DFT results

1. hexagonal Ga₂Al₄O₉ (P6₃cm): r²SCAN shear modulus 90 GPa, Young's modulus 233 GPa
2. monoclinic ZnGa₇ (Pm): r²SCAN shear modulus 39 GPa, Young's modulus 98 GPa
3. chalcopyrite MgSiAs₂: r2SCAN+rVV10 shear modulus 32 GPa, Young's modulus 82 GPa
4. rhombohedral LiBeAl₃(NO₂)F₁₃ (R3m): r2SCAN+rVV10 shear modulus 16 GPa, Young's modulus 43 GPa